Computed values

Compound	Symmetry	System	Method	Remark	Result	experimental value
phenacite-type germanium nitride	-	-	r²SCAN	-	unit cell dimension a 8.043 Å; lattice constant c 3.080 Å	a = 8.028, c = 3.077 Å (β)
BaCa4Te5	C2/m	(110) surface, 8.6 Å film	HSE	-	valence band maximum below the vacuum level 5.2 eV	-
ordered Rb1.5Na0.5AuSb	Pm	-	r²SCAN	-	volume per atom 35 Å^3/atom	-
ordered Hf0.5Zr0.5N	P-6m2	-	r²SCAN	-	unit cell dimension a 3.164 Å; lattice constant c 5.459 Å	-
ordered Cd0.75Hg0.25S0.5Se0.5	R3m	-	Stillinger-Weber (force field)	-	C44 29.07 GPa; Poisson's ratio (Voigt–Reuss–Hill average) 0.271; longitudinal acoustic velocity (polycrystalline average) 4.106 km s⁻¹; speed of sound (shear waves, polycrystal) 2.301 km s⁻¹; Debye temperature from elastic constants 256.4 K	-
Pt4NiAu	P4/mmm	(110) face, 7.8 Å film	r2SCAN+rVV10	doubtful: it includes the strain energy of another functional's geometry	E_surf 2.3 J/m²	-
antifluorite dimagnesium carbide	-	(110) face, 15.3 Å film	PBEsol+D3(BJ)	-	valence band maximum below the vacuum level 4.0 eV	-
Y6GaSb2	P-62m	(10-10) face, 14.1 Å film	SG4	-	workfunction 3.0 eV	-